Ta (space group #229), slip by 1/2[1-11] on the (110) plane by LDA on r2SCAN geometries (remark: not checked against measurements) -> unstable stacking fault energy (relaxed only along the normal) 767 mJ/m²
Ni3Si (space group #221), slip by 1/2[110] on the (001) plane, interplanar spacing 1.73 Å at the slip plane by LDA on r2SCAN geometries (remark: not checked against measurements) -> unstable stacking fault energy (relaxed only along the normal) 1676 mJ/m², fault energy after the whole slip (relaxed only along the normal) 656 mJ/m²
Ge (space group #227), slip by 1/2[1-10] on the (111) plane, shuffle set, 2% biaxial tensile strain in the slip plane by PBEsol on r2SCAN geometries (remark: not checked against measurements) -> unstable stacking fault energy (also relaxed sideways) 1174 mJ/m²
HfB2 (space group #191), slip by 1/3[2-1-10] on the (01-11) plane, interplanar spacing 1.43 Å at the slip plane by LDA on r2SCAN geometries (remark: not checked against measurements) -> unstable stacking fault energy (relaxed only along the normal) 4551 mJ/m²
Mo (space group Im-3m), slip by 1/2[1-11] on (110), under 2% tensile biaxial strain in the plane by PBEsol on r2SCAN geometries (remark: not checked against measurements) -> unstable stacking fault energy (relaxed only along the normal) 1510 mJ/m²
TiGe2 (space group Fddd), slip by [010] on (101), between atomic planes 1.03 Å apart, axes b < a < c by r²SCAN (remark: not checked against measurements) -> unstable stacking fault energy (also relaxed sideways) 1658 mJ/m², fraction of the slip at the energy's maximum (also relaxed sideways) 0.38
InSb (space group #216), slip by 1/2[1-10] on the (111) plane, shuffle set, 2% biaxial compressive strain in the slip plane by HSE06 on r2SCAN geometries (remark: not checked against measurements; the cell has little or no gap) -> unstable stacking fault energy (relaxed only along the normal) 748 mJ/m²
Si (space group #227), slip by 1/2[1-10] on the (111) plane, cut between bilayers, i.e. shuffle set by HSE06 on r2SCAN geometries (remark: not checked against measurements; the cell has little or no gap) -> unstable stacking fault energy (relaxed only along the normal) 1927 mJ/m²
BeSe (space group #216), slip by 1/2[110] on the (001) plane, interplanar spacing 1.29 Å at the slip plane by LDA on r2SCAN geometries (remark: not checked against measurements) -> unstable stacking fault energy (relaxed only along the normal) 2735 mJ/m²
ZnS (space group F-43m), slip by 1/2[1-10] on (110) by HSE06 on r2SCAN geometries (remark: not checked against measurements) -> unstable stacking fault energy (also relaxed sideways) 935 mJ/m²
NbP (space group #109), glide by [010] on the (001) slip plane, interplanar spacing 1.91 Å at the slip plane by PBEsol on r2SCAN geometries (remark: not checked against measurements) -> unstable stacking fault energy (relaxed only along the normal) 2128 mJ/m²
Ga2O3 (space group #167), slip by 1/3[20-2-1] on the (01-12) plane, interplanar spacing 1.43 Å at the slip plane by PBEsol on r2SCAN geometries (remark: not checked against measurements; the true top may lie between two points) -> unstable stacking fault energy (also relaxed sideways) 3821 mJ/m²
AuAl2 (space group #225), slip by 1/2[1-10] on the (110) plane, interplanar spacing 2.13 Å at the slip plane by RPBE on r2SCAN geometries (remark: not checked against measurements) -> unstable stacking fault energy (relaxed only along the normal) 1117 mJ/m²
GeO2 (space group #136), glide by [001] on the (010) slip plane, interplanar spacing 0.49 Å at the slip plane by r²SCAN (remark: not checked against measurements) -> unstable stacking fault energy (relaxed only along the normal) 3327 mJ/m², fraction of the slip at the energy's maximum (relaxed only along the normal) 0.5, greatest restoring stress (relaxed only along the normal) 47.43 GPa
CdS (space group #186), slip by 1/3[-12-10] on the (10-10) plane, slip between atomic layers 2.36 Å apart, 2% in-plane biaxial compression by r²SCAN (remark: not checked against measurements) -> unstable stacking fault energy (relaxed only along the normal) 470 mJ/m², fraction of the slip at the energy's maximum (relaxed only along the normal) 0.5, greatest restoring stress (relaxed only along the normal) 3.84 GPa
NiSi (space group #62), glide by [100] on the (010) slip plane, interplanar spacing at the slip plane 1.67 Å, lattice parameters b < a < c by PBEsol on r2SCAN geometries (remark: not checked against measurements) -> unstable stacking fault energy (relaxed only along the normal) 1836 mJ/m²